Simulation summary

orthorhombic Cu$_{6}$Ni$_{30}$Ta$_{6}$Te$_{6}$Tl(001) (space group Cmmm), NSP calculation by r2SCAN+rVV10 → surface energy 0.23 J/m2
monoclinic Ca$_{2}$O$_{8}$Zr$_{3}$ (space group C2/m) by r2SCAN0 → energy of formation -3.63 eV/atom
orthorhombic Lu$_{2}$Se$_{4}$Zn (space group Pnma) by r2SCAN+rVV10 → shear modulus 29 GPa, Young's modulus 76 GPa
Zn2GaF7 (space group P-1) by DFT-r2SCAN → shear modulus 35 GPa, Young's modulus 93 GPa